| formula | system | functional | remark | result |
|---|---|---|---|---|
| SiF2 adsorbed on bare Si(100), with buckled dimers (p(2×2)) | coverage 0.85 per nm², intact | RPBE-D3//r2SCAN+rVV10 | the same calculation in r2SCAN+rVV10 missed its lab check | adsorption energy (negative if bound) -1.93 eV |
| NH3 on β-Si3N4(0001) with surface coverages of 6.0 NH2/nm² and 6.0 NH/nm² | adsorbed without dissociation, 0.67/nm² | r2SCAN+rVV10 | not checked against measurements | adsorption energy (negative if bound) -0.30 eV |
| SiH3Cl adsorbed on Si-terminated MnP-type RhSi(011) (axes b < a < c) | - | RPBE//rev-vdW-DF2 | the same calculation in rev-vdW-DF2 missed its lab check; some starts fell apart, so it may be short-lived | adsorption energy (negative if bound) 0.08 eV; formation energy (against SiH4(g), HCl(g) and H2(g)) -0.60 eV |
| HfCp(NMe2)3 adsorbed on bare α-quartz SiO2(0001), closed by siloxane bridges | adsorbed without dissociation, 0.70/nm² | ωB97M-V//r2SCAN+rVV10 | not checked against measurements | adsorption energy (negative if bound) -0.75 eV |
| atomic H adsorbed on hydroxylated wurtzite ZnO(10-10), with 3.0 terminal OH, 3.0 bridging OH and 3.0 H2O per nm² | coverage of 0.75 nm⁻² | rev-vdW-DF2//r2SCAN+rVV10 | not checked against measurements; a self-trapped state could be lower; the gap nearly closes, so it's sensitive to the cell and method | adsorption energy (negative if bound) -2.38 eV; adsorption energy (against half a free H2 molecule) 0.05 eV |
| Ni(acac)2 adsorbed on Al/Ni-terminated NiAl(110) precovered with 12.2 Al per nm² | 1.64 nm² cell, acac: acetylacetonate | RPBE//rev-vdW-DF2 | the same calculation in rev-vdW-DF2 missed its lab check on clean surfaces; an adsorbed state may be short-lived | adsorption energy (negative if bound) -0.01 eV |
| trisilylamine adsorbed on bare monoclinic HfO2(-111) | coverage 0.76 per nm², intact | r2SCAN+rVV10 | not checked against measurements; at best metastable, as a reacted form is lower in r2SCAN+rVV10 | adsorption energy (negative if bound) -1.86 eV |
| acetic acid adsorbed on bare CoSi2(111), ending in a Si-Co-Si trilayer | adsorbed without dissociation, 0.91/nm² | rev-vdW-DF2 | not checked against measurements; at best metastable, as a reacted form is lower in r2SCAN+rVV10 | adsorption energy (negative if bound) -0.82 eV |
| TiCl4 on Ge(100)-(2×1) with each dimer atom capped by a single H | adsorbed without dissociation, 0.78/nm² | RPA@PBEsol//r2SCAN+rVV10 | not checked against measurements | adsorption energy (negative if bound) -0.37 eV |
| O2 adsorbed on the (111) face of rhodium with an existing adlayer of 1.3 acac/nm² | 1.57 nm² cell, acac: acetylacetonate | RPBE//rev-vdW-DF2 | the same calculation in rev-vdW-DF2 missed its lab check on clean surfaces | adsorption energy (negative if bound) -0.94 eV |
| BH3 adsorption complex on clean Ru(0001) | adsorbed without dissociation, 0.99/nm² | r2SCAN+rVV10 | this method missed its lab check; counts from the monomer, though the vapour can be largely dimers | adsorption energy (negative if bound) -3.29 eV |
| TiF3 adsorbed on Si-terminated C54-TiSi2(111) precovered with 8.8 Si per nm² | 1.36 nm² cell | optB88-vdW//rev-vdW-DF2 | the same calculation in rev-vdW-DF2 missed its lab check on clean surfaces | adsorption energy (negative if bound) -1.65 eV; change in adsorption energy from the clean surface (positive if weaker) 0.14 eV |
| POF3 adsorbed on Mo(110) | - | rev-vdW-DF2 | this method missed its lab check | adsorption energy (negative if bound) -1.75 eV; formation energy (against H2O(g), PH3(g), HF(g) and H2(g)) -3.50 eV |
| MeNH2 adsorbed on Ir(111), with a quarter layer of O in fcc hollows (2×2) | adsorbed without dissociation, 0.98/nm² | RPBE | not checked against measurements | adsorption energy (negative if bound) -0.91 eV |
| MeOH adsorbed on hydroxylated α-Al2O3(0001), with 15.3 bridging OH per nm² | coverage 0.73 per nm², intact | RPBE-D3//r2SCAN+rVV10 | not checked against measurements | adsorption energy (negative if bound) -0.67 eV |
| Al(dmap)I2 adsorbed on Al-terminated θ-CuAl2(001) | dmap: 1-dimethylamino-2-propoxide | rev-vdW-DF2 | this method missed its lab check; some starts fell apart, so it may be short-lived | adsorption energy (negative if bound) -2.15 eV; formation energy (against Al(s), CH4(g), H2O(g), NH3(g), HI(g) and H2(g)) -1.37 eV |
| RuO4 on Si0.5Ge0.5(100)-(2×1):Cl, one Cl on every dimer atom | adsorbed without dissociation, 0.82/nm² | RPBE-D3//r2SCAN+rVV10 | not checked against measurements; one random arrangement of the alloy; at best metastable, as a reacted form is lower in r2SCAN+rVV10; a bond of the surface opens | adsorption energy (negative if bound) -1.22 eV |
| trimethyl(pyrrolidino)silane adsorbed on bare α-MoO3(010) | adsorbed without dissociation, 0.77/nm² | HSE06-D3//r2SCAN+rVV10 | not checked against measurements; the program warned about an electronic state; the gap nearly closes, so it's sensitive to the cell and method; at best metastable, as a reacted form is lower in r2SCAN+rVV10 | adsorption energy (negative if bound) -0.62 eV |
| MoO2Cl2 adsorbed on Si-terminated tetragonal MoSi2(112) | - | r2SCAN+rVV10//rev-vdW-DF2 | the same calculation in rev-vdW-DF2 missed its lab check; some starts fell apart, so it may be short-lived | adsorption energy (negative if bound) -3.25 eV; formation energy (against Mo(s), HCl(g), H2O(g) and H2(g)) -3.57 eV |
| cyclo[CH2CH2CH2CH2CH2]* on N/Ti-terminated TiN(100) | - | rev-vdW-DF2 | this method missed its lab check | adsorption energy (negative if bound) -0.46 eV; formation energy (against CH4(g) and H2(g)) 3.00 eV |
| SiI2 adsorbed on the Ni/Si termination of NiSi(111) | - | RPBE//rev-vdW-DF2 | the same calculation in rev-vdW-DF2 missed its lab check; the surface itself rearranges; a bond is so stretched that an adsorbate may be little more than its pieces; some starts fell apart, so it may be short-lived | adsorption energy (negative if bound) -1.81 eV; formation energy (against HI(g), SiH4(g) and H2(g)) -1.83 eV |
| NH3 on Ni-terminated δ-Ni2Si(100), axes b < a < c | - | optB88-vdW//rev-vdW-DF2 | the same calculation in rev-vdW-DF2 missed its lab check | adsorption energy (negative if bound) -1.22 eV |
| HBr adsorbate on the (110) face of fluorinated rutile SnO2, 4.7 terminal F/nm² and 4.7 bridging F/nm² | adsorbed without dissociation, 0.78/nm² | rev-vdW-DF2//r2SCAN+rVV10 | not checked against measurements; depends on the slab's thickness | adsorption energy (negative if bound) -0.33 eV |
| adsorbed HCl on Si-terminated NbSi2(10-12) | - | rev-vdW-DF2 | this method missed its lab check | adsorption energy (negative if bound) -0.23 eV |
| SiH3OC(CF3)(CHC(CF3)(O)) adsorbed on the Cu (111) facet | - | r2SCAN+rVV10//rev-vdW-DF2 | the same calculation in rev-vdW-DF2 missed its lab check | adsorption energy (negative if bound) -1.49 eV; formation energy (against H2O(g), CH4(g), SiH4(g), HF(g) and H2(g)) 8.81 eV |
| iPrOH adsorbed on fluorinated rutile TiO2(110), with 5.2 terminal F and 5.2 bridging F per nm² | adsorbed without dissociation, 0.87/nm² | ωB97M-V//r2SCAN+rVV10 | not checked against measurements; depends on the slab's thickness; the surface is metastable, as it has a lower form | adsorption energy (negative if bound) -0.67 eV |